{"formula": "Cu2BeSiTe4", "sg": "I-42m", "xc": "r2SCAN+rVV10", "average electron effective mass [m_0]": 0.28}
{"formula": "Na2CaMgF6", "sg": "P21/c, monoclinic", "xc": "r2SCAN", "average QTAIM charge of Na [e]": 0.91, "average QTAIM charge of Ca [e]": 1.66, "average QTAIM charge of Mg [e]": 1.79, "average QTAIM charge of F [e]": -0.88}
{"formula": "Cu3Al", "sg": "P4/mmm, tetragonal", "xc": "r2SCAN", "plasma frequency [eV]": 8.95, "root mean square (RMS) electron velocity on the Fermi surface [×10⁵ m/s]": 11.4, "ρλ [×10⁻¹⁶ Ω m²]": 7.10, "minimum plasma frequency [eV]": 8.81, "largest principal value of ω_p [eV]": 9.02, "product of bulk resistivity and mean free path (ρ_0λ) along the optimal axis [×10⁻¹⁶ Ω m²]": 7.01}
{"formula": "Au5In", "sg": "Cmmm", "xc": "r2SCAN", "theoretical energy gap including spin-orbit interaction [eV]": 0.00}
{"formula": "TiPt3Zn2", "sg": "P4/mmm, tetragonal", "xc": "r2SCAN", "abs(m_spin) on Ti (SOC) [μ_B]": 0.60}
{"formula": "Ba2LaPd4Sn3", "sg": "P-4m2, tetragonal", "xc": "r2SCAN", "average Bader volume per Ba atom [Å^3]": 27.3, "average Bader volume per La atom [Å^3]": 23.4, "average Bader volume per Pd atom [Å^3]": 25.4, "average Bader volume per Sn atom [Å^3]": 26.3}
{"formula": "silver metavanadate", "sg": "P21/m, monoclinic", "xc": "r2SCAN", "rate of change of the band gap with pressure [meV/GPa]": -80.5, "theoretical bandgap volume deformation potential α_V [eV]": 4.12, "theoretical change in the smallest direct energy gap per unit volumetric strain [eV]": 2.88, "inverse volume compressibility [GPa]": 51.2}
{"formula": "Sr8AuSb5", "sg": "I-4, tetragonal", "xc": "r2SCAN+rVV10", "Au 5d orbital occupancy per atom": 9.9, "normalized first moment of the occupied Au 5d projected density of states about the VBM [eV]": -4.03, "Sb 5s orbital occupancy per atom": 1.8, "normalized first moment of the occupied Sb 5s projected density of states about the VBM [eV]": -8.00, "Sb 5p orbital occupancy per atom": 4.9, "normalized first moment of the occupied Sb 5p projected density of states about the VBM [eV]": -1.10}
{"formula": "Mg3V2Si4O14", "sg": "C2/c", "xc": "HSE06", "theoretical direct band gap [eV]": 3.06}
{"formula": "TiNi7Sb2As2", "sg": "I4/mmm, tetragonal", "xc": "r2SCAN", "V_zz at the Ti nucleus [×10²¹ V/m²]": 0.11, "EFG asymmetry parameter η at the Ti site": 0.00, "magnitude of C_Q(Ti) [MHz]": 0.655, "highest Ti NQR frequency [MHz]": 0.140, "V_zz at the Sb nucleus [×10²¹ V/m²]": 3.58, "EFG asymmetry parameter η at the Sb site": 0.00}
{"formula": "Ca2RuInN", "sg": "P4/mmm, tetragonal", "xc": "r2SCAN", "theoretical electronic band gap [eV]": 0.0}
{"formula": "La2MgCBi", "sg": "P4/mmm, tetragonal", "xc": "r2SCAN+rVV10", "shear modulus of elasticity [GPa]": 45.4, "Young's modulus of elasticity [GPa]": 112, "Poisson's ratio": 0.23, "crystallographic density D_x [g cm⁻³]": 6.90, "inverse volume compressibility [GPa]": 70.4, "universal anisotropy index A^U": 0.30}
{"formula": "InS", "sg": "R3m", "xc": "r2SCAN", "m_e* (DOS) [m_0]": 1.3, "effective density of states at the conduction band edge at room temperature [cm⁻³]": 3.7e+19, "ΔE to next CB [eV]": 1.37, "hole effective mass [m_0]": 0.45, "hole DOS mass m_dh [m_0]": 2.1, "300 K effective density of valence-band states N_V [cm⁻³]": 7.4e+19}
{"formula": "Y3RuAu2", "sg": "P4/mmm, tetragonal", "xc": "r2SCAN", "ΔE_f [eV per atom]": -0.7}
{"formula": "low-barium disilicate", "observed": "refractive index 1.617 (sanbornite (β, orthorhombic), at 589 nm, single value for biaxial crystal)", "xc": "r2SCAN shifted to the HSE06 gap", "n_a(589 nm)": 1.60, "refractive index n along [010] at λ = 589 nm": 1.61, "real part of the refractive index for E ∥ c at 589 nm": 1.62}
{"formula": "C4H14GaN", "sg": "Pnma, orthorhombic", "xc": "r2SCAN+rVV10", "electron effective mass along a [m_0]": 0.60, "electron mass parallel to the b-axis [m_0]": 1.1, "electron effective mass along c [m_0]": 1.6}
{"formula": "Fr2CeAgI6", "sg": "Fm-3m, cubic", "xc": "r2SCAN+U", "Ce local moment [μ_B]": 1.03}
{"formula": "Rb3GaCl6", "sg": "Cmc21, orthorhombic", "xc": "r2SCAN+rVV10", "normalized first moment of the occupied Cl 3p projected density of states about the VBM [eV]": -1.85}
{"formula": "Sr6Te5", "sg": "C2/m, monoclinic", "xc": "r2SCAN+rVV10 shifted to the HSE06 gap", "static refractive index n(0)": 2.71, "electronic dielectric constant": 7.35, "index of refraction at 589 nm": 2.19, "long-wavelength Δn": 0.017, "589 nm birefringence": 0.493, "absorption threshold for vertical transitions at α = 1 μm⁻¹ [eV]": 0.82}
{"formula": "Sr2BiZrO6", "sg": "P21/c, monoclinic", "xc": "r2SCAN", "average volume per atom [A^3/atom]": 15}
{"formula": "C3H5LiO4", "sg": "P21/c, monoclinic", "xc": "r2SCAN+rVV10", "H 1s orbital occupancy per atom": 0.6, "normalized first moment of the occupied H 1s projected density of states about the VBM [eV]": -5.29, "C 2p orbital occupancy per atom": 2.3, "normalized first moment of the occupied C 2p projected density of states about the VBM [eV]": -5.26, "O 2p orbital occupancy per atom": 4.8, "normalized first moment of the occupied O 2p projected density of states about the VBM [eV]": -3.20}
{"formula": "BaGd2CoO5", "sg": "Immm", "xc": "r2SCAN+U", "bulk elastic modulus [GPa]": 137}
{"formula": "Cs2MoI5Br", "sg": "I4mm, tetragonal", "xc": "HSE06", "largest sphere-integrated Mo moment magnitude [μ_B]": 1.76}
{"formula": "ThRu2GeSi", "sg": "I4mm, tetragonal", "xc": "r2SCAN", "ratio of absorption cross-section to particle volume for a small sphere suspended in water at wavelengths of 400 to 700 nm [μm²/μm³]": 13, "ratio of absorption cross-section to particle volume for a small sphere suspended in water at wavelengths of 700 to 1350 nm [μm²/μm³]": 7.1}